Calculations on Co2ILiO6 (space group R3) with CHGNet 0.3.0 (machine-learned potential) (remark: doubtful: the cells may differ in a second way, such as a distortion that only some of them made, so their differences needn't come from the stated change) yield a volume of 10.4 Å³/atom.
With SevenNet-0 (machine-learned potential), we obtain for Au6CoMnPt (space group Cm) (remark: without LO-TO splitting) a highest zone-center phonon of 156 cm-1.
With WC, we obtain for Ca2CdH6 (space group I4/mmm) a formation energy of -0.38 eV/atom.
Calculations on C6H5IN2 (space group P-1) with PET-MAD-S 1.6+D3(BJ) (machine-learned potential) (remark: without LO-TO splitting) yield a highest zone-center phonon of 3210 cm-1.